| Crystal | System | Functional | Remark | min. Si-O bond distance [angstrom] | Maximum Si–O bond length [angstrom] | Si–C bond length [angstrom] | Si–I(ads) bond length [angstrom] |
|---|---|---|---|---|---|---|---|
| amorphous SiO2 with 4.1 Si-CH3 per nm² | surface Si atom (bonded to 2 O and C, and to I of the adsorbate; 1.8 Å below the adsorbate-free surface's top heavy atom) beside reacted HfI4 (split into HfI3 (on O) and I (on Si)), coverage 0.69 per nm² | r2SCAN+rVV10 | one small patch, and a learned potential made the glass; other products may be lower | 1.62 | 1.64 | 1.83 | 2.47 |